Simulation summary

r²SCAN+D3(BJ) predicts that Zn₂SSe [No. 115] (+4.5% biaxial strain parallel to (001), zero out-of-plane strain) has a strain-induced change in total energy of 38.05 meV atom⁻¹ and a half-trace of the in-plane stress tensor (compression negative) of 6.035 GPa.

PET-MAD-S 1.6+D3(BJ) (machine-learned potential) gives zinc-blende boron phosphide (uniaxially strained by +2.4% along [001], zero transverse strain) a strain-induced change in total energy of 7.075 meV atom⁻¹ and a uniaxial stress (+ tensile, − compressive) of 8.011 GPa.

r²SCAN predicts that ZrTe [P-6m2] (-1.2% uniaxial strain along [0001]) has a strain-induced change in total energy of 1.422 meV atom⁻¹ and a uniaxial stress (+ tensile, − compressive) of -1.621 GPa.

MACE-MPA-0 (machine-learned potential) predicts that ScInN₂ [No. 166] (-2.4% (101̄0) biaxial strain) has a strain-induced change in total energy of 15.10 meV atom⁻¹ and a half-trace of the in-plane stress tensor (compression negative) of -8.785 GPa.

PET-OMat-S (machine-learned potential) gives Na3As-type lithium phosphide (+2% biaxial strain parallel to (0001), zero out-of-plane strain) a strain-induced change in total energy of 4.142 meV atom⁻¹ and a half-trace of the in-plane stress tensor (compression negative) of 2.164 GPa.

PBE predicts that hcp Li [P63/mmc] (+1.5% uniaxial strain along [0001]) (remark: doubtful: the k-mesh, or the interpolation on it, may be too coarse) has a strain-induced change in total energy of 0.398 meV atom⁻¹ and a uniaxial stress (+ tensile, − compressive) of 0.633 GPa.

r²SCAN predicts that SiSn [No. 187] (+2.25% biaxial strain parallel to (0001), zero out-of-plane strain) has a strain-induced change in total energy of 13.29 meV atom⁻¹ and a half-trace of the in-plane stress tensor (compression negative) of 3.325 GPa.

PET-OMat-S (machine-learned potential) gives NaCl-type barium sulphide (-1.5% (111) biaxial strain) a strain-induced change in total energy of 3.303 meV atom⁻¹ and a half-trace of the in-plane stress tensor (compression negative) of -1.063 GPa.

PBEsol gives MgZnO₂ [No. 187] (+2% (0001) biaxial strain) a strain-induced change in total energy of 5.938 meV atom⁻¹ and a half-trace of the in-plane stress tensor (compression negative) of 4.234 GPa.

SevenNet-l3i5 (machine-learned potential) gives B1 tantalum monocarbide (+1% (001) biaxial strain) a strain-induced change in total energy of 4.992 meV atom⁻¹ and a half-trace of the in-plane stress tensor (compression negative) of 6.987 GPa.

PET-OMat-S (machine-learned potential) predicts that iridium (+3% biaxial strain parallel to (001), zero out-of-plane strain) has a strain-induced change in total energy of 58.35 meV atom⁻¹ and a half-trace of the in-plane stress tensor (compression negative) of 19.82 GPa.

GFN1-xTB (tight binding) predicts that InAlPAs [P3m1] (-1.2% biaxial strain in the (0001) plane) has a strain-induced change in total energy of 2.832 meV atom⁻¹ and a half-trace of the in-plane stress tensor (compression negative) of -1.619 GPa.

PBE predicts that α-quartz silicon dioxide (+1% (0001) biaxial strain) has a strain-induced change in total energy of 0.545 meV atom⁻¹ and a half-trace of the in-plane stress tensor (compression negative) of 0.793 GPa.

SevenNet-0 (machine-learned potential) gives AlBN₂ [No. 160] (+1.6% (0001) biaxial strain) a strain-induced change in total energy of 6.639 meV atom⁻¹ and a half-trace of the in-plane stress tensor (compression negative) of 7.827 GPa.

SevenNet-l3i5+D3(BJ) (machine-learned potential) gives anti-La2O3-type Mg₃Sb₂ (+3% (0001) biaxial strain) a strain-induced change in total energy of 10.93 meV atom⁻¹ and a half-trace of the in-plane stress tensor (compression negative) of 2.149 GPa.

LDA predicts that cadmium telluride (-2% (001) biaxial strain) has a strain-induced change in total energy of 3.841 meV atom⁻¹ and a half-trace of the in-plane stress tensor (compression negative) of -0.955 GPa.

GFN1-xTB (tight binding) gives 2H graphite (carbon) (+1% (0001) biaxial strain) a strain-induced change in total energy of 7.785 meV atom⁻¹ and a half-trace of the in-plane stress tensor (compression negative) of 14.27 GPa.

r²SCAN+rVV10 predicts that GaBNAs [No. 187] (+1% (0001) biaxial strain) has a strain-induced change in total energy of 5.291 meV atom⁻¹ and a half-trace of the in-plane stress tensor (compression negative) of 5.204 GPa.

PET-MAD-S 1.6 (machine-learned potential) predicts that tetragonal hafnium dihydride (-0.8% (001) biaxial strain) (remark: doubtful: it relaxed to a cell whose proportions differ from the given one's by over 8%) has a strain-induced change in total energy of 0.239 meV atom⁻¹ and a half-trace of the in-plane stress tensor (compression negative) of -0.421 GPa.

GFN1-xTB (tight binding) gives CaF2-type cobalt disilicide (uniaxial strain ε = -0.75% along [001]) a strain-induced change in total energy of 0.238 meV atom⁻¹ and a uniaxial stress (+ tensile, − compressive) of -0.779 GPa.

PET-OMAD-S (machine-learned potential) predicts that hexagonal molybdenum phosphide (uniaxial strain ε = -1.5% along [112̄0]) has a strain-induced change in total energy of 2.100 meV atom⁻¹ and a uniaxial stress (+ tensile, − compressive) of -3.317 GPa.

LDA gives Nowotny–Juza lithium zinc nitride (-1.5% (111) biaxial strain) a strain-induced change in total energy of 3.909 meV atom⁻¹ and a half-trace of the in-plane stress tensor (compression negative) of -4.586 GPa.

MACE-MPA-0 (machine-learned potential) gives zinc-blende GaP [F-43m] (-2% biaxial strain in the (111) plane) a strain-induced change in total energy of 8.652 meV atom⁻¹ and a half-trace of the in-plane stress tensor (compression negative) of -3.356 GPa.

PBE+D3 gives Na₂HgO₂ [No. 139] (-3% (001) biaxial strain) a strain-induced change in total energy of 7.410 meV atom⁻¹ and a half-trace of the in-plane stress tensor (compression negative) of -2.764 GPa.